## ordered Sn0.125Ge0.875O2 (Pmmm)
HSE06 results
calculated band gap in the presence of spin-orbit coupling: 3.54 eV
density ρ: 6.35 g cm⁻³
E_hull (compound itself excluded from the hull): 30 meV atom⁻¹

## Zr16Bi15SbO56 (R-3m)
HSE06 results
calculated band gap in the presence of spin-orbit coupling: 2.83 eV

## Ga8Mg7Ag16GeF56 (C2/m)
HSE06 results
calculated band gap in the presence of spin-orbit coupling: 3.04 eV

## Al7SbTe16O44 (P1)
r2SCANh results
calculated band gap in the presence of spin-orbit coupling: 1.43 eV
density ρ: 5.17 g cm⁻³
E_hull (compound itself excluded from the hull): 42 meV atom⁻¹

## V7NbIn24O56 (Fmm2)
HSE06 results
calculated band gap in the presence of spin-orbit coupling: 2.85 eV

## Cu16Si8OSe16S7 (Pm)
r2SCANh results
calculated band gap in the presence of spin-orbit coupling: 1.75 eV
density ρ: 4.87 g cm⁻³
E_hull (compound itself excluded from the hull): 54 meV atom⁻¹

## HgGe15Si16S48 (P1)
HSE06 results
calculated band gap in the presence of spin-orbit coupling: 2.44 eV

## Cu8Ag16P8SeS31 (P1)
r2SCANh results
calculated band gap in the presence of spin-orbit coupling: 2.21 eV
density ρ: 4.60 g cm⁻³
E_hull (compound itself excluded from the hull): 9 meV atom⁻¹

## BiSn16Mg16As16P15 (C2)
HSEsol results
calculated band gap in the presence of spin-orbit coupling: 1.39 eV
density ρ: 4.15 g cm⁻³
E_hull (compound itself excluded from the hull): 22 meV atom⁻¹

## InAg40Sb7S32 (Cm)
r2SCANh results
calculated band gap in the presence of spin-orbit coupling: 1.50 eV
density ρ: 6.09 g cm⁻³
E_hull (compound itself excluded from the hull): 21 meV atom⁻¹

## SnGa8Zn12Cd3Ag8S32 (P1)
HSEsol results
calculated band gap in the presence of spin-orbit coupling: 1.89 eV
density ρ: 4.58 g cm⁻³
E_hull (compound itself excluded from the hull): 25 meV atom⁻¹

## Ga8Zn12Cd3Ag8BaS32 (P1)
r2SCANh results
calculated band gap in the presence of spin-orbit coupling: 2.66 eV
density ρ: 4.46 g cm⁻³
E_hull (compound itself excluded from the hull): 30 meV atom⁻¹